| crystal | space group | system | functional | remark | result |
|---|---|---|---|---|---|
| LuIr3B2 | P6/mmm | - | DFT (PBE) | doubtful | N(E) within ~0.2 eV of EF 0.323 states/eV per atom |
| ordered Ga0.5In1.5O3 | Cm | biaxial ε∥ = +1.6%, (001) plane | DFT (PBE) | - | CBM effective mass 0.17 m_0 |